1. Ca2ZrTiGe2O10 (space group P-1), electrons: HSE06+SOC thermoelectric power (TEP) at 600 K with doping of 1e+18 per cubic centimetre -718 μV K⁻¹, thermoelectric power (TEP) at 600 K with doping of 1e+19 per cubic centimetre -520 μV K⁻¹, thermoelectric power (TEP) at 600 K with doping of 1e+20 per cubic centimetre -324 μV K⁻¹, thermoelectric power (TEP) at 600 K with doping of 1e+21 per cubic centimetre -138 μV K⁻¹
2. Pb4TiO6 (space group Cc, No. 9), p-type carriers: HSE06+SOC thermoelectric power (TEP) at 600 K with doping of 1e+18 per cubic centimetre 720 μV K⁻¹, thermoelectric power (TEP) at 600 K with doping of 1e+19 per cubic centimetre 522 μV K⁻¹, thermoelectric power (TEP) at 600 K with doping of 1e+20 per cubic centimetre 324 μV K⁻¹, thermoelectric power (TEP) at 600 K with doping of 1e+21 per cubic centimetre 123 μV K⁻¹
3. BiSc3(BO3)4 (space group R32), electrons: r2SCAN+SOC thermoelectric power (TEP) at 600 K with doping of 1e+18 per cubic centimetre -742 μV K⁻¹, thermoelectric power (TEP) at 600 K with doping of 1e+19 per cubic centimetre -544 μV K⁻¹, thermoelectric power (TEP) at 600 K with doping of 1e+20 per cubic centimetre -347 μV K⁻¹, thermoelectric power (TEP) at 600 K with doping of 1e+21 per cubic centimetre -158 μV K⁻¹
4. ScRh3C (space group Pm-3m, No. 221), electron transport: r2SCAN+SOC (remark: The undoped crystal's own electrons and holes change the coefficient by 10 μV/K or more up to 10²¹ per cm³ at 300 K, up to 10²¹ at 600 K and up to 10²¹ at 900 K, and the second set's often at heavier doping and lower temperature too. Those values, of which some even have their sign reversed, hang on the overlap, and on giving electrons and holes the same relaxation time. r2SCAN can close a real gap. HSE06 gives these bands no gap) thermoelectric power (TEP) at 600 K with doping of 1e+18 per cubic centimetre 33 μV K⁻¹, thermoelectric power (TEP) at 600 K with doping of 1e+19 per cubic centimetre 31 μV K⁻¹, thermoelectric power (TEP) at 600 K with doping of 1e+20 per cubic centimetre 14 μV K⁻¹, thermoelectric power (TEP) at 600 K with doping of 1e+21 per cubic centimetre -60 μV K⁻¹
5. SrBiSbO6 (space group P-31c, No. 163), electron transport: r2SCAN+SOC thermoelectric power (TEP) at 600 K with doping of 1e+18 per cubic centimetre -497 μV K⁻¹, thermoelectric power (TEP) at 600 K with doping of 1e+19 per cubic centimetre -302 μV K⁻¹, thermoelectric power (TEP) at 600 K with doping of 1e+20 per cubic centimetre -131 μV K⁻¹, thermoelectric power (TEP) at 600 K with doping of 1e+21 per cubic centimetre -35 μV K⁻¹
6. BaSrGa4O8 (space group Imm2, No. 44), p-type carriers: r2SCAN+SOC (remark: The holes are so heavy that they may hop rather than move in bands, which the calculation assumes) thermoelectric power (TEP) at 600 K with doping of 1e+18 per cubic centimetre 845 μV K⁻¹, thermoelectric power (TEP) at 600 K with doping of 1e+19 per cubic centimetre 647 μV K⁻¹, thermoelectric power (TEP) at 600 K with doping of 1e+20 per cubic centimetre 449 μV K⁻¹, thermoelectric power (TEP) at 600 K with doping of 1e+21 per cubic centimetre 254 μV K⁻¹
7. BaAgBiSe3 (space group P21/m), electrons: HSE06+SOC thermoelectric power (TEP) at 600 K with doping of 1e+18 per cubic centimetre -514 μV K⁻¹, thermoelectric power (TEP) at 600 K with doping of 1e+19 per cubic centimetre -317 μV K⁻¹, thermoelectric power (TEP) at 600 K with doping of 1e+20 per cubic centimetre -130 μV K⁻¹, thermoelectric power (TEP) at 600 K with doping of 1e+21 per cubic centimetre -15 μV K⁻¹
8. MgHgSn2P4 (space group I-4, No. 82), p-type carriers: HSE06+SOC thermoelectric power (TEP) at 600 K with doping of 1e+18 per cubic centimetre 634 μV K⁻¹, thermoelectric power (TEP) at 600 K with doping of 1e+19 per cubic centimetre 436 μV K⁻¹, thermoelectric power (TEP) at 600 K with doping of 1e+20 per cubic centimetre 248 μV K⁻¹, thermoelectric power (TEP) at 600 K with doping of 1e+21 per cubic centimetre 97 μV K⁻¹
9. Cs2PaF7 (space group C2/c, No. 15), electron transport: r2SCAN+SOC (remark: The electrons are so heavy that they may hop rather than move in bands, which the calculation assumes) thermoelectric power (TEP) at 600 K with doping of 1e+18 per cubic centimetre -890 μV K⁻¹, thermoelectric power (TEP) at 600 K with doping of 1e+19 per cubic centimetre -692 μV K⁻¹, thermoelectric power (TEP) at 600 K with doping of 1e+20 per cubic centimetre -493 μV K⁻¹, thermoelectric power (TEP) at 600 K with doping of 1e+21 per cubic centimetre -298 μV K⁻¹
10. Mg2NF (space group I4_1/amd, No. 141), p-type carriers: r2SCAN+SOC thermoelectric power (TEP) at 600 K with doping of 1e+18 per cubic centimetre 772 μV K⁻¹, thermoelectric power (TEP) at 600 K with doping of 1e+19 per cubic centimetre 574 μV K⁻¹, thermoelectric power (TEP) at 600 K with doping of 1e+20 per cubic centimetre 376 μV K⁻¹, thermoelectric power (TEP) at 600 K with doping of 1e+21 per cubic centimetre 179 μV K⁻¹
11. AgBSe2 (space group I-42d), electrons: r2SCAN+SOC thermoelectric power (TEP) at 600 K with doping of 1e+18 per cubic centimetre -486 μV K⁻¹, thermoelectric power (TEP) at 600 K with doping of 1e+19 per cubic centimetre -292 μV K⁻¹, thermoelectric power (TEP) at 600 K with doping of 1e+20 per cubic centimetre -130 μV K⁻¹, thermoelectric power (TEP) at 600 K with doping of 1e+21 per cubic centimetre -94 μV K⁻¹
12. Ba3Te4O11 (space group P-1), holes: r2SCAN+SOC (remark: The holes are so heavy that they may hop rather than move in bands, which the calculation assumes) thermoelectric power (TEP) at 600 K with doping of 1e+18 per cubic centimetre 754 μV K⁻¹, thermoelectric power (TEP) at 600 K with doping of 1e+19 per cubic centimetre 556 μV K⁻¹, thermoelectric power (TEP) at 600 K with doping of 1e+20 per cubic centimetre 357 μV K⁻¹, thermoelectric power (TEP) at 600 K with doping of 1e+21 per cubic centimetre 154 μV K⁻¹
13. Ba2ZnF6 (space group Cmce, No. 64), electron transport: HSE06+SOC thermoelectric power (TEP) at 600 K with doping of 1e+18 per cubic centimetre -514 μV K⁻¹, thermoelectric power (TEP) at 600 K with doping of 1e+19 per cubic centimetre -318 μV K⁻¹, thermoelectric power (TEP) at 600 K with doping of 1e+20 per cubic centimetre -140 μV K⁻¹
14. Ag2GeS3 (space group Cc), holes: HSE06+SOC thermoelectric power (TEP) at 600 K with doping of 1e+18 per cubic centimetre 715 μV K⁻¹, thermoelectric power (TEP) at 600 K with doping of 1e+19 per cubic centimetre 517 μV K⁻¹, thermoelectric power (TEP) at 600 K with doping of 1e+20 per cubic centimetre 322 μV K⁻¹, thermoelectric power (TEP) at 600 K with doping of 1e+21 per cubic centimetre 141 μV K⁻¹
15. Sn3(PO4)F3 (space group R3), electrons: HSE06+SOC thermoelectric power (TEP) at 600 K with doping of 1e+18 per cubic centimetre -759 μV K⁻¹, thermoelectric power (TEP) at 600 K with doping of 1e+19 per cubic centimetre -561 μV K⁻¹, thermoelectric power (TEP) at 600 K with doping of 1e+20 per cubic centimetre -363 μV K⁻¹, thermoelectric power (TEP) at 600 K with doping of 1e+21 per cubic centimetre -170 μV K⁻¹
16. SrCa3Hf4O12 (space group Pm, No. 6), electron transport: HSE06+SOC thermoelectric power (TEP) at 600 K with doping of 1e+18 per cubic centimetre -601 μV K⁻¹, thermoelectric power (TEP) at 600 K with doping of 1e+19 per cubic centimetre -404 μV K⁻¹, thermoelectric power (TEP) at 600 K with doping of 1e+20 per cubic centimetre -224 μV K⁻¹, thermoelectric power (TEP) at 600 K with doping of 1e+21 per cubic centimetre -101 μV K⁻¹